Relaxed structures from a DFT study of a neutral P atom on As's site in clean AlAs(001)-c(4×4)β

They can include metastable forms and reference structures, such as a clean host or a free molecule. Learned potentials proposed many of the starting structures, and made any amorphous part.

A slab (Al48As61H12P), relaxed in r2SCAN+rVV10 with the first 28 atoms held:
122
Lattice="11.331 0 0 0 11.331 0 0 0 32.5" pbc="T T F"
H 3.426 0.594 6
H 9.092 0.594 6
H 5.072 2.239 6
H 10.737 2.239 6
H 0.594 3.426 6
H 6.259 3.426 6
H 3.426 6.259 6
H 9.092 6.259 6
H 5.072 7.904 6
H 10.737 7.904 6
H 0.594 9.092 6
H 6.259 9.092 6
As 4.249 1.416 6.994
As 9.915 1.416 6.994
As 1.416 4.249 6.994
As 7.082 4.249 6.994
As 4.249 7.082 6.994
As 9.915 7.082 6.994
As 1.416 9.915 6.994
As 7.082 9.915 6.994
Al 0 0 8.41
Al 5.665 0 8.41
Al 2.833 2.833 8.41
Al 8.498 2.833 8.41
Al 0 5.665 8.41
Al 5.665 5.665 8.41
Al 2.833 8.498 8.41
Al 8.498 8.498 8.41
As 1.429 1.381 9.827
As 7.095 1.381 9.828
As 4.214 4.262 9.831
As 9.88 4.262 9.824
As 1.43 7.047 9.828
As 7.095 7.047 9.824
As 4.214 9.928 9.824
As 9.88 9.928 9.83
Al 5.637 2.802 11.219
Al 11.301 2.805 11.212
Al 5.636 8.47 11.209
Al 11.304 8.469 11.219
Al 2.771 5.605 11.28
Al 8.438 5.605 11.27
Al 2.774 11.269 11.273
Al 8.437 11.272 11.28
As 4.216 1.376 12.643
As 9.881 1.389 12.643
As 9.877 7.044 12.64
As 4.219 7.052 12.64
As 1.354 4.194 12.682
As 7.031 4.197 12.679
As 1.368 9.859 12.682
As 7.022 9.856 12.679
Al 2.791 2.777 14.071
Al 8.465 2.793 14.083
Al 5.621 5.635 14.073
Al 11.272 5.627 14.083
Al 8.458 8.444 14.073
Al 2.807 8.451 14.083
Al 5.613 11.285 14.083
Al 11.288 11.301 14.071
As 1.377 1.371 15.5
As 7.042 1.371 15.483
As 4.203 4.208 15.468
As 9.866 4.212 15.521
As 1.376 7.036 15.483
As 7.042 7.036 15.504
As 4.206 9.872 15.521
As 9.87 9.876 15.469
Al 5.607 2.784 16.882
Al 11.295 2.787 16.929
Al 2.78 5.602 16.889
Al 8.444 5.629 16.941
Al 5.633 8.448 16.934
Al 11.298 8.475 16.882
Al 2.783 11.29 16.936
Al 8.471 11.294 16.89
As 9.889 1.341 18.334
As 4.191 1.407 18.334
As 1.405 4.189 18.339
As 7.011 4.172 18.319
As 4.175 7.013 18.313
As 9.905 7.066 18.313
As 1.339 9.886 18.339
As 7.064 9.902 18.319
Al 8.449 2.758 19.715
Al 5.535 5.537 19.718
Al 11.317 5.63 19.715
Al 2.76 8.447 19.715
Al 8.542 8.54 19.719
Al 5.628 11.319 19.715
Al 2.753 2.751 19.825
Al 11.325 11.327 19.825
As 7.039 7.038 20.912
As 9.948 4.13 21.057
As 4.129 9.949 21.057
P 1.373 1.373 21.184
As 7.039 1.373 21.188
As 1.374 7.038 21.188
As 4.163 4.164 21.293
As 9.914 9.914 21.293
Al 8.463 5.614 22.231
Al 5.614 8.464 22.229
Al 11.326 2.752 22.59
Al 2.751 11.326 22.591
Al 8.548 0.135 22.68
Al 5.53 2.611 22.679
Al 2.611 5.529 22.679
Al 0.135 8.548 22.679
As 7.101 4.321 23.765
As 9.756 6.976 23.764
As 4.321 7.102 23.763
As 6.976 9.756 23.765
As 4.105 1.299 24.179
As 9.972 1.448 24.178
As 1.299 4.105 24.18
As 1.447 9.972 24.179
As 6.132 6.133 25.192
As 7.946 7.945 25.194
As 8.874 3.374 25.253
As 10.703 5.204 25.254
As 3.375 8.874 25.252
As 5.203 10.703 25.253

A slab (Al48As61H12P), relaxed in r2SCAN+rVV10 with the first 28 atoms held:
122
Lattice="11.331 0 0 0 11.331 0 0 0 32.5" pbc="T T F"
H 3.426 0.594 6
H 9.092 0.594 6
H 5.072 2.239 6
H 10.737 2.239 6
H 0.594 3.426 6
H 6.259 3.426 6
H 3.426 6.259 6
H 9.092 6.259 6
H 5.072 7.904 6
H 10.737 7.904 6
H 0.594 9.092 6
H 6.259 9.092 6
As 4.249 1.416 6.994
As 9.915 1.416 6.994
As 1.416 4.249 6.994
As 7.082 4.249 6.994
As 4.249 7.082 6.994
As 9.915 7.082 6.994
As 1.416 9.915 6.994
As 7.082 9.915 6.994
Al 0 0 8.41
Al 5.665 0 8.41
Al 2.833 2.833 8.41
Al 8.498 2.833 8.41
Al 0 5.665 8.41
Al 5.665 5.665 8.41
Al 2.833 8.498 8.41
Al 8.498 8.498 8.41
As 1.43 1.382 9.825
As 7.096 1.38 9.829
As 4.213 4.262 9.831
As 9.881 4.262 9.824
As 1.429 7.046 9.828
As 7.094 7.048 9.824
As 4.214 9.928 9.823
As 9.879 9.928 9.831
Al 5.638 2.803 11.217
Al 11.304 2.805 11.213
Al 5.637 8.472 11.211
Al 11.303 8.468 11.218
Al 2.769 5.605 11.282
Al 8.437 5.604 11.268
Al 2.774 11.271 11.271
Al 8.437 11.269 11.282
As 4.215 1.377 12.641
As 9.882 1.389 12.64
As 9.876 7.042 12.638
As 4.219 7.053 12.638
As 1.355 4.192 12.689
As 7.031 4.198 12.677
As 1.368 9.86 12.678
As 7.021 9.855 12.687
Al 2.799 2.778 14.077
Al 8.468 2.793 14.078
Al 5.621 5.636 14.071
Al 11.263 5.624 14.085
Al 8.457 8.436 14.078
Al 2.807 8.455 14.077
Al 5.611 11.292 14.086
Al 11.288 11.3 14.068
As 1.377 1.371 15.497
As 7.041 1.383 15.481
As 4.216 4.208 15.476
As 9.855 4.212 15.528
As 1.376 7.036 15.469
As 7.042 7.024 15.513
As 4.207 9.872 15.519
As 9.868 9.874 15.464
Al 5.648 2.818 16.904
Al 11.294 2.786 16.923
Al 2.781 5.609 16.876
Al 5.633 8.446 16.93
Al 11.293 8.462 16.87
Al 2.787 11.296 16.931
Al 8.463 11.295 16.876
Al 8.41 5.594 16.969
As 4.213 1.417 18.316
As 9.865 1.353 18.318
As 1.404 4.2 18.323
P 7.011 4.174 18.308
As 4.185 7.002 18.308
As 9.894 7.055 18.304
As 1.339 9.875 18.321
As 7.064 9.902 18.313
Al 8.41 2.795 19.669
Al 5.576 5.506 19.673
Al 11.315 5.632 19.708
Al 2.764 8.441 19.707
Al 8.541 8.535 19.711
Al 5.629 11.32 19.709
Al 2.789 2.784 19.788
Al 11.286 11.297 19.786
As 7.04 7.026 20.888
As 9.923 4.137 21.033
As 4.136 9.94 21.049
As 1.374 1.372 21.189
As 7.039 1.388 21.165
As 1.374 7.039 21.179
As 4.189 4.174 21.277
As 9.904 9.905 21.292
Al 8.459 5.621 22.224
Al 5.618 8.447 22.21
Al 11.274 2.79 22.614
Al 2.79 11.285 22.632
Al 8.545 0.149 22.664
Al 5.532 2.606 22.673
Al 2.615 5.528 22.664
Al 0.143 8.549 22.677
As 6.979 9.751 23.741
As 7.1 4.326 23.76
As 9.755 6.981 23.757
As 4.327 7.096 23.756
As 4.131 1.288 24.196
As 9.947 1.458 24.192
As 1.287 4.123 24.176
As 1.459 9.949 24.201
As 6.136 6.135 25.186
As 7.949 7.954 25.181
As 8.858 3.394 25.263
As 10.694 5.224 25.258
As 3.397 8.852 25.262
As 5.231 10.682 25.255

A slab (Al48As61H12P), relaxed in r2SCAN+rVV10 with the first 28 atoms held:
122
Lattice="11.331 0 0 0 11.331 0 0 0 32.5" pbc="T T F"
H 3.426 0.594 6
H 9.092 0.594 6
H 5.072 2.239 6
H 10.737 2.239 6
H 0.594 3.426 6
H 6.259 3.426 6
H 3.426 6.259 6
H 9.092 6.259 6
H 5.072 7.904 6
H 10.737 7.904 6
H 0.594 9.092 6
H 6.259 9.092 6
As 4.249 1.416 6.994
As 9.915 1.416 6.994
As 1.416 4.249 6.994
As 7.082 4.249 6.994
As 4.249 7.082 6.994
As 9.915 7.082 6.994
As 1.416 9.915 6.994
As 7.082 9.915 6.994
Al 0 0 8.41
Al 5.665 0 8.41
Al 2.833 2.833 8.41
Al 8.498 2.833 8.41
Al 0 5.665 8.41
Al 5.665 5.665 8.41
Al 2.833 8.498 8.41
Al 8.498 8.498 8.41
As 1.428 1.382 9.826
As 7.096 1.381 9.829
As 4.213 4.263 9.831
As 9.88 4.262 9.823
As 1.43 7.047 9.829
As 7.095 7.047 9.823
As 4.215 9.927 9.824
As 9.88 9.928 9.831
Al 5.637 2.802 11.217
Al 11.299 2.804 11.213
Al 5.636 8.467 11.211
Al 11.304 8.47 11.218
Al 2.772 5.608 11.282
Al 8.437 5.604 11.268
Al 2.773 11.271 11.27
Al 8.44 11.272 11.282
As 4.214 1.376 12.64
As 9.877 7.044 12.637
As 4.22 7.052 12.648
As 9.882 1.389 12.651
As 1.354 4.193 12.679
As 7.03 4.197 12.677
As 1.369 9.862 12.68
As 7.022 9.855 12.677
Al 2.791 2.778 14.069
Al 8.46 2.794 14.086
Al 5.622 5.627 14.079
Al 11.27 5.625 14.077
Al 8.457 8.442 14.07
Al 2.808 8.462 14.085
Al 5.611 11.284 14.078
Al 11.295 11.301 14.077
As 1.389 1.37 15.507
As 7.029 1.372 15.481
As 4.205 4.196 15.476
As 9.866 4.212 15.519
As 1.377 7.037 15.469
As 7.042 7.036 15.503
As 4.206 9.884 15.529
As 9.869 9.875 15.464
Al 5.578 2.748 16.906
Al 11.298 2.786 16.923
Al 2.78 5.608 16.875
Al 8.44 5.624 16.938
Al 5.633 8.451 16.93
Al 11.303 8.474 16.87
Al 8.461 11.294 16.876
Al 2.816 11.326 16.963
As 9.877 1.342 18.317
P 4.203 1.403 18.316
As 1.417 4.189 18.323
As 7 4.161 18.31
As 4.174 7.014 18.307
As 9.906 7.067 18.305
As 1.351 9.887 18.32
As 7.053 9.914 18.313
Al 5.594 0.023 19.673
Al 8.446 2.758 19.708
Al 5.538 5.538 19.711
Al 11.324 5.628 19.706
Al 2.76 8.448 19.708
Al 8.536 8.543 19.709
Al 2.823 2.748 19.75
Al 11.293 11.293 19.788
As 7.04 7.039 20.898
As 9.94 4.14 21.046
As 4.137 9.953 21.038
As 1.388 1.374 21.176
As 7.025 1.372 21.166
As 1.374 7.039 21.18
As 4.173 4.159 21.278
As 9.904 9.904 21.291
Al 8.459 5.621 22.222
Al 5.622 8.468 22.21
Al 11.295 2.793 22.616
Al 2.791 11.286 22.629
Al 8.537 0.139 22.663
Al 5.532 2.606 22.675
Al 2.607 5.521 22.665
Al 0.139 8.546 22.677
As 4.326 7.097 23.74
As 7.099 4.325 23.756
As 9.753 6.978 23.759
As 6.978 9.752 23.757
As 4.128 1.288 24.197
As 9.948 1.457 24.176
As 1.292 4.124 24.194
As 1.457 9.95 24.197
As 6.127 6.134 25.177
As 7.945 7.946 25.186
As 8.858 3.386 25.256
As 10.688 5.22 25.262
As 3.391 8.846 25.255
As 5.221 10.682 25.263

A slab (Al48As61H12P), relaxed in r2SCAN+rVV10 with the first 28 atoms held:
122
Lattice="11.331 0 0 0 11.331 0 0 0 32.5" pbc="T T F"
H 3.426 0.594 6
H 9.092 0.594 6
H 5.072 2.239 6
H 10.737 2.239 6
H 0.594 3.426 6
H 6.259 3.426 6
H 3.426 6.259 6
H 9.092 6.259 6
H 5.072 7.904 6
H 10.737 7.904 6
H 0.594 9.092 6
H 6.259 9.092 6
As 4.249 1.416 6.994
As 9.915 1.416 6.994
As 1.416 4.249 6.994
As 7.082 4.249 6.994
As 4.249 7.082 6.994
As 9.915 7.082 6.994
As 1.416 9.915 6.994
As 7.082 9.915 6.994
Al 0 0 8.41
Al 5.665 0 8.41
Al 2.833 2.833 8.41
Al 8.498 2.833 8.41
Al 0 5.665 8.41
Al 5.665 5.665 8.41
Al 2.833 8.498 8.41
Al 8.498 8.498 8.41
As 1.43 1.382 9.823
As 7.095 1.381 9.834
As 4.214 4.263 9.83
As 9.88 4.262 9.822
As 1.429 7.047 9.834
As 7.095 7.047 9.822
As 4.214 9.928 9.822
As 9.879 9.928 9.83
Al 5.638 2.81 11.223
Al 11.302 2.804 11.207
Al 5.636 8.47 11.207
Al 11.296 8.468 11.223
Al 2.778 5.607 11.284
Al 8.438 5.605 11.267
Al 2.772 11.27 11.268
Al 8.436 11.265 11.283
As 4.215 1.377 12.637
As 9.882 1.389 12.637
As 9.864 7.045 12.647
As 4.232 7.052 12.646
As 1.355 4.193 12.676
As 7.03 4.21 12.685
As 7.023 9.843 12.684
As 1.367 9.86 12.676
Al 2.796 2.783 14.064
Al 8.468 2.796 14.072
Al 11.269 5.625 14.072
Al 5.656 5.67 14.1
Al 8.422 8.409 14.1
Al 2.81 8.454 14.072
Al 5.61 11.283 14.072
Al 11.282 11.296 14.064
As 1.376 1.371 15.49
As 7.042 1.371 15.463
As 4.215 4.221 15.456
As 9.855 4.223 15.512
As 1.376 7.036 15.463
P 7.041 7.037 15.495
As 4.217 9.861 15.513
As 9.857 9.863 15.456
Al 5.613 2.786 16.863
Al 11.291 2.791 16.916
Al 2.781 5.609 16.87
Al 8.409 5.664 16.893
Al 5.668 8.414 16.887
Al 11.296 8.468 16.863
Al 2.787 11.287 16.923
Al 8.464 11.292 16.87
As 9.877 1.343 18.31
As 4.202 1.407 18.31
As 1.404 4.2 18.316
As 7.012 4.186 18.293
As 4.188 7.014 18.288
As 9.891 7.066 18.288
As 1.34 9.875 18.315
As 7.063 9.889 18.293
Al 8.447 2.767 19.693
Al 5.537 5.539 19.704
Al 11.308 5.632 19.693
Al 2.768 8.446 19.693
Al 8.54 8.538 19.704
Al 5.63 11.311 19.693
Al 2.786 2.784 19.784
Al 11.292 11.294 19.784
As 7.039 7.038 20.896
As 9.938 4.139 21.044
As 4.138 9.939 21.044
As 1.373 1.373 21.189
As 7.039 1.373 21.163
As 1.373 7.038 21.163
As 4.173 4.174 21.287
As 9.904 9.905 21.288
Al 8.457 5.62 22.22
Al 5.62 8.458 22.218
Al 11.285 2.794 22.626
Al 2.792 11.285 22.626
Al 8.545 0.144 22.668
Al 5.532 2.603 22.667
Al 2.602 5.532 22.668
Al 0.144 8.546 22.667
As 7.098 4.323 23.754
As 9.754 6.98 23.753
As 4.323 7.098 23.752
As 6.979 9.754 23.754
As 4.13 1.288 24.192
As 9.947 1.459 24.192
As 1.288 4.131 24.193
As 1.458 9.947 24.192
As 6.13 6.131 25.18
As 7.947 7.947 25.182
As 8.853 3.393 25.261
As 10.685 5.225 25.262
As 3.393 8.852 25.26
As 5.225 10.685 25.261

A slab (Al48As61H12P), relaxed in r2SCAN+rVV10 with the first 28 atoms held:
122
Lattice="11.331 0 0 0 11.331 0 0 0 32.5" pbc="T T F"
H 3.426 0.594 6
H 9.092 0.594 6
H 5.072 2.239 6
H 10.737 2.239 6
H 0.594 3.426 6
H 6.259 3.426 6
H 3.426 6.259 6
H 9.092 6.259 6
H 5.072 7.904 6
H 10.737 7.904 6
H 0.594 9.092 6
H 6.259 9.092 6
As 4.249 1.416 6.994
As 9.915 1.416 6.994
As 1.416 4.249 6.994
As 7.082 4.249 6.994
As 4.249 7.082 6.994
As 9.915 7.082 6.994
As 1.416 9.915 6.994
As 7.082 9.915 6.994
Al 0 0 8.41
Al 5.665 0 8.41
Al 2.833 2.833 8.41
Al 8.498 2.833 8.41
Al 0 5.665 8.41
Al 5.665 5.665 8.41
Al 2.833 8.498 8.41
Al 8.498 8.498 8.41
As 1.43 1.382 9.824
As 7.095 1.381 9.827
As 4.214 4.262 9.829
As 9.88 4.262 9.829
As 1.43 7.047 9.827
As 7.095 7.046 9.822
As 4.214 9.927 9.829
As 9.88 9.928 9.828
Al 5.638 2.802 11.217
Al 11.308 2.805 11.214
Al 5.636 8.462 11.212
Al 11.303 8.469 11.216
Al 2.771 5.606 11.278
Al 8.431 5.604 11.273
Al 2.774 11.277 11.275
Al 8.438 11.271 11.277
As 4.213 1.388 12.648
As 9.883 1.39 12.637
As 4.221 7.04 12.646
As 9.877 7.043 12.635
As 1.367 4.191 12.687
As 7.02 4.199 12.684
As 1.369 9.861 12.676
As 7.021 9.855 12.674
Al 2.826 2.812 14.097
Al 8.466 2.794 14.072
Al 5.587 5.6 14.1
Al 11.273 5.624 14.072
Al 8.452 8.438 14.066
Al 2.808 8.452 14.072
Al 5.611 11.286 14.073
Al 11.293 11.306 14.064
As 1.388 1.382 15.488
As 7.031 1.382 15.465
P 4.204 4.208 15.458
As 9.867 4.212 15.512
As 1.388 7.024 15.465
As 7.031 7.025 15.494
As 4.207 9.872 15.512
As 9.869 9.874 15.457
Al 5.579 2.819 16.828
Al 2.816 5.574 16.835
Al 11.298 2.786 16.917
Al 8.443 5.629 16.931
Al 5.634 8.447 16.924
Al 11.303 8.463 16.861
Al 2.782 11.293 16.924
Al 8.459 11.298 16.868
As 9.878 1.341 18.31
As 4.203 1.419 18.299
As 1.418 4.201 18.304
As 6.999 4.171 18.293
As 4.175 7 18.288
As 9.906 7.067 18.299
As 1.339 9.875 18.315
As 7.065 9.903 18.305
Al 8.44 2.758 19.693
Al 5.539 5.54 19.705
Al 11.326 5.632 19.693
Al 2.761 8.438 19.693
Al 8.542 8.539 19.706
Al 5.631 11.327 19.693
Al 2.786 2.784 19.781
Al 11.291 11.292 19.783
As 7.04 7.039 20.895
As 9.94 4.138 21.031
As 4.138 9.94 21.031
As 1.374 1.373 21.185
As 7.039 1.374 21.174
As 1.376 7.037 21.174
As 4.173 4.173 21.288
As 9.905 9.904 21.29
Al 8.462 5.619 22.215
Al 5.62 8.462 22.213
Al 11.283 2.794 22.619
Al 2.793 11.282 22.62
Al 8.546 0.141 22.672
Al 5.532 2.607 22.671
Al 2.607 5.53 22.672
Al 0.143 8.545 22.671
As 7.101 4.325 23.752
As 9.754 6.978 23.753
As 4.326 7.1 23.75
As 6.979 9.753 23.753
As 4.128 1.286 24.189
As 9.95 1.46 24.19
As 1.286 4.127 24.19
As 1.46 9.949 24.191
As 6.132 6.133 25.178
As 7.948 7.947 25.182
As 8.854 3.393 25.26
As 10.686 5.225 25.261
As 3.394 8.853 25.259
As 5.225 10.686 25.261

A slab (Al48As61H12P), relaxed in r2SCAN+rVV10 with the first 28 atoms held:
122
Lattice="11.331 0 0 0 11.331 0 0 0 32.5" pbc="T T F"
H 3.426 0.594 6
H 9.092 0.594 6
H 5.072 2.239 6
H 10.737 2.239 6
H 0.594 3.426 6
H 6.259 3.426 6
H 3.426 6.259 6
H 9.092 6.259 6
H 5.072 7.904 6
H 10.737 7.904 6
H 0.594 9.092 6
H 6.259 9.092 6
As 4.249 1.416 6.994
As 9.915 1.416 6.994
As 1.416 4.249 6.994
As 7.082 4.249 6.994
As 4.249 7.082 6.994
As 9.915 7.082 6.994
As 1.416 9.915 6.994
As 7.082 9.915 6.994
Al 0 0 8.41
Al 5.665 0 8.41
Al 2.833 2.833 8.41
Al 8.498 2.833 8.41
Al 0 5.665 8.41
Al 5.665 5.665 8.41
Al 2.833 8.498 8.41
Al 8.498 8.498 8.41
As 1.429 1.382 9.824
As 7.096 1.381 9.828
As 4.214 4.261 9.836
As 9.88 4.262 9.822
As 1.429 7.046 9.828
As 7.095 7.047 9.822
As 4.214 9.928 9.821
As 9.88 9.927 9.836
Al 5.644 2.803 11.223
Al 11.302 2.804 11.209
Al 5.636 8.47 11.205
Al 11.303 8.462 11.223
Al 2.765 5.604 11.283
Al 8.437 5.605 11.267
Al 2.773 11.269 11.268
Al 8.439 11.278 11.284
As 4.215 1.376 12.637
As 9.881 1.401 12.648
As 9.878 7.031 12.646
As 4.219 7.052 12.634
As 1.343 4.193 12.686
As 7.044 4.197 12.685
As 1.367 9.86 12.676
As 7.022 9.855 12.673
Al 2.789 2.777 14.063
Al 8.502 2.828 14.107
Al 5.624 5.635 14.065
Al 11.237 5.589 14.107
Al 2.803 8.449 14.073
Al 8.457 8.441 14.065
Al 5.616 11.289 14.073
Al 11.287 11.303 14.064
As 1.365 1.382 15.492
As 7.053 1.382 15.461
As 4.204 4.209 15.458
P 9.867 4.211 15.509
As 1.365 7.025 15.461
As 7.053 7.025 15.497
As 4.207 9.872 15.512
As 9.869 9.874 15.458
Al 5.616 2.783 16.863
Al 11.26 2.822 16.881
Al 2.778 5.61 16.87
Al 8.481 5.592 16.893
Al 5.639 8.443 16.923
Al 11.299 8.466 16.863
Al 2.777 11.296 16.923
Al 8.463 11.296 16.871
As 4.202 1.407 18.31
As 9.878 1.356 18.299
As 1.391 4.199 18.304
As 7.025 4.173 18.293
As 4.175 7.013 18.3
As 9.905 7.052 18.288
As 1.34 9.875 18.316
As 7.064 9.902 18.305
Al 8.448 2.758 19.702
Al 5.547 5.539 19.696
Al 11.318 5.632 19.702
Al 2.761 8.446 19.703
Al 8.54 8.529 19.696
Al 5.629 11.318 19.703
Al 2.778 2.785 19.774
Al 11.291 11.301 19.774
As 7.04 7.037 20.896
As 9.94 4.138 21.046
As 4.137 9.94 21.047
As 1.373 1.374 21.185
As 7.039 1.373 21.176
As 1.374 7.038 21.176
As 4.173 4.174 21.276
As 9.904 9.904 21.276
Al 8.458 5.619 22.22
Al 5.621 8.457 22.218
Al 11.286 2.792 22.626
Al 2.79 11.287 22.626
Al 8.548 0.137 22.669
Al 5.528 2.607 22.668
Al 2.608 5.529 22.669
Al 0.14 8.55 22.668
As 7.096 4.325 23.754
As 9.752 6.981 23.754
As 4.326 7.097 23.753
As 6.98 9.751 23.755
As 4.127 1.29 24.193
As 9.95 1.455 24.192
As 1.291 4.128 24.193
As 1.456 9.95 24.193
As 6.131 6.132 25.184
As 7.947 7.946 25.186
As 8.854 3.39 25.258
As 10.687 5.224 25.259
As 3.391 8.854 25.258
As 5.223 10.687 25.26

A slab (Al48As61H12P), relaxed in r2SCAN+rVV10 with the first 28 atoms held:
122
Lattice="11.331 0 0 0 11.331 0 0 0 32.5" pbc="T T F"
H 3.426 0.594 6
H 9.092 0.594 6
H 5.072 2.239 6
H 10.737 2.239 6
H 0.594 3.426 6
H 6.259 3.426 6
H 3.426 6.259 6
H 9.092 6.259 6
H 5.072 7.904 6
H 10.737 7.904 6
H 0.594 9.092 6
H 6.259 9.092 6
As 4.249 1.416 6.994
As 9.915 1.416 6.994
As 1.416 4.249 6.994
As 7.082 4.249 6.994
As 4.249 7.082 6.994
As 9.915 7.082 6.994
As 1.416 9.915 6.994
As 7.082 9.915 6.994
Al 0 0 8.41
Al 5.665 0 8.41
Al 2.833 2.833 8.41
Al 8.498 2.833 8.41
Al 0 5.665 8.41
Al 5.665 5.665 8.41
Al 2.833 8.498 8.41
Al 8.498 8.498 8.41
As 1.429 1.382 9.831
As 7.095 1.381 9.827
As 4.214 4.262 9.829
As 9.879 4.262 9.823
As 1.43 7.047 9.826
As 7.095 7.047 9.829
As 4.214 9.929 9.823
As 9.88 9.928 9.829
Al 5.637 2.803 11.217
Al 11.294 2.804 11.215
Al 5.637 8.477 11.212
Al 11.304 8.469 11.216
Al 2.771 5.606 11.277
Al 8.437 5.599 11.273
Al 2.779 11.271 11.275
Al 8.438 11.271 11.278
As 4.226 1.375 12.648
As 9.869 1.39 12.648
As 9.876 7.043 12.635
As 4.22 7.053 12.635
As 1.354 4.192 12.676
As 7.032 4.186 12.684
As 1.368 9.861 12.676
As 7.021 9.867 12.685
Al 2.793 2.778 14.064
Al 8.432 2.759 14.107
Al 5.621 5.634 14.065
Al 11.265 5.619 14.073
Al 8.457 8.445 14.065
Al 2.813 8.459 14.073
Al 5.646 11.32 14.106
Al 11.285 11.301 14.064
As 1.376 1.371 15.49
P 7.041 1.371 15.463
As 4.215 4.198 15.46
As 9.855 4.2 15.51
As 1.376 7.036 15.462
As 7.042 7.036 15.496
As 4.217 9.883 15.51
As 9.857 9.886 15.46
Al 5.649 2.749 16.829
Al 8.427 11.329 16.835
Al 11.293 2.786 16.917
Al 2.784 5.605 16.868
Al 8.445 5.627 16.931
Al 5.633 8.451 16.924
Al 11.293 8.473 16.861
Al 2.784 11.291 16.924
As 9.864 1.342 18.298
As 4.215 1.408 18.299
As 1.405 4.2 18.315
As 7.011 4.16 18.293
As 4.174 7.013 18.299
As 9.906 7.067 18.299
As 1.339 9.875 18.315
As 7.064 9.915 18.293
Al 8.448 2.759 19.702
Al 5.537 5.532 19.696
Al 11.318 5.633 19.703
Al 2.759 8.445 19.703
Al 8.54 8.546 19.696
Al 5.629 11.319 19.702
Al 2.794 2.784 19.774
Al 11.283 11.294 19.774
As 7.039 7.039 20.882
As 9.939 4.139 21.044
As 4.137 9.939 21.044
As 1.373 1.373 21.174
As 7.039 1.373 21.176
As 1.373 7.038 21.177
As 4.174 4.173 21.285
As 9.902 9.906 21.285
Al 8.456 5.624 22.214
Al 5.621 8.455 22.213
Al 11.289 2.792 22.621
Al 2.788 11.286 22.621
Al 8.546 0.14 22.672
Al 5.531 2.606 22.671
Al 2.607 5.529 22.672
Al 0.139 8.548 22.671
As 7.098 4.327 23.751
As 9.751 6.981 23.753
As 4.326 7.097 23.751
As 6.979 9.75 23.751
As 4.125 1.289 24.19
As 9.952 1.458 24.19
As 1.289 4.127 24.193
As 1.456 9.951 24.192
As 6.131 6.132 25.182
As 7.946 7.947 25.184
As 8.855 3.392 25.256
As 10.686 5.225 25.258
As 3.391 8.854 25.256
As 5.222 10.686 25.256

A slab (Al48As61H12P), relaxed in r2SCAN+rVV10 with the first 28 atoms held:
122
Lattice="11.331 0 0 0 11.331 0 0 0 32.5" pbc="T T F"
H 3.426 0.594 6
H 9.092 0.594 6
H 5.072 2.239 6
H 10.737 2.239 6
H 0.594 3.426 6
H 6.259 3.426 6
H 3.426 6.259 6
H 9.092 6.259 6
H 5.072 7.904 6
H 10.737 7.904 6
H 0.594 9.092 6
H 6.259 9.092 6
As 4.249 1.416 6.994
As 9.915 1.416 6.994
As 1.416 4.249 6.994
As 7.082 4.249 6.994
As 4.249 7.082 6.994
As 9.915 7.082 6.994
As 1.416 9.915 6.994
As 7.082 9.915 6.994
Al 0 0 8.41
Al 5.665 0 8.41
Al 2.833 2.833 8.41
Al 8.498 2.833 8.41
Al 0 5.665 8.41
Al 5.665 5.665 8.41
Al 2.833 8.498 8.41
Al 8.498 8.498 8.41
As 1.43 1.381 9.824
As 7.095 1.382 9.834
As 4.213 4.262 9.83
As 9.88 4.262 9.822
As 1.429 7.047 9.834
As 7.095 7.047 9.821
As 4.214 9.928 9.822
As 9.88 9.929 9.83
Al 5.63 2.802 11.223
Al 11.301 2.805 11.209
Al 5.637 8.469 11.205
Al 11.304 8.476 11.223
Al 2.77 5.599 11.283
Al 8.437 5.605 11.266
Al 2.773 11.27 11.269
Al 8.444 11.273 11.284
As 4.201 1.377 12.649
As 9.895 1.388 12.648
As 9.877 7.044 12.635
As 4.219 7.053 12.634
As 1.355 4.181 12.687
As 7.031 4.198 12.674
As 1.366 9.873 12.687
As 7.022 9.856 12.673
Al 11.322 0.004 14.098
Al 2.756 2.743 14.099
Al 8.47 2.794 14.072
Al 5.616 5.63 14.066
Al 11.271 5.623 14.072
Al 8.462 8.449 14.066
Al 2.808 8.456 14.072
Al 5.608 11.285 14.072
P 1.376 1.371 15.489
As 7.042 1.371 15.463
As 4.192 4.198 15.456
As 9.878 4.201 15.513
As 1.376 7.036 15.463
As 7.042 7.036 15.495
As 4.195 9.883 15.513
As 9.88 9.886 15.456
Al 0 2.751 16.881
Al 5.612 2.784 16.863
Al 2.78 5.608 16.87
Al 8.449 5.624 16.929
Al 5.628 8.454 16.922
Al 11.298 8.47 16.863
Al 2.746 11.327 16.887
Al 8.465 11.294 16.87
As 9.89 1.343 18.299
As 4.189 1.406 18.299
As 1.404 4.187 18.304
As 7.011 4.172 18.304
As 4.175 7.014 18.299
As 9.905 7.066 18.299
As 1.34 9.889 18.304
As 7.063 9.903 18.305
Al 8.456 2.758 19.693
Al 5.538 5.54 19.706
Al 11.317 5.624 19.693
Al 2.76 8.454 19.693
Al 8.539 8.537 19.706
Al 5.621 11.32 19.693
Al 2.786 2.785 19.782
Al 11.291 11.293 19.782
As 7.039 7.038 20.897
As 9.94 4.137 21.044
As 4.136 9.941 21.044
As 1.373 1.373 21.187
As 7.039 1.373 21.164
As 1.373 7.039 21.164
As 4.173 4.174 21.287
As 9.904 9.904 21.287
Al 8.458 5.619 22.218
Al 5.619 8.46 22.217
Al 11.286 2.792 22.626
Al 2.791 11.286 22.627
Al 8.543 0.141 22.668
Al 5.534 2.605 22.667
Al 2.604 5.534 22.668
Al 0.141 8.543 22.667
As 7.099 4.324 23.754
As 9.753 6.979 23.754
As 4.324 7.099 23.753
As 6.978 9.753 23.754
As 4.131 1.289 24.191
As 9.946 1.458 24.19
As 1.288 4.132 24.192
As 1.457 9.946 24.191
As 6.13 6.132 25.181
As 7.947 7.947 25.183
As 8.853 3.392 25.261
As 10.685 5.225 25.262
As 3.392 8.853 25.26
As 5.224 10.686 25.261
